{"compound": "ordered Cs₀.₄Li₀.₆I", "space_group": "C2/m, No. 12", "system": "under 6 GPa", "method": "r²SCAN", "average volume per atom [Å3/atom]": 30.5}
{"compound": "Mg5Pd", "space_group": "P-62m", "method": "LDA", "average volume per atom [Å3/atom]": 18.5}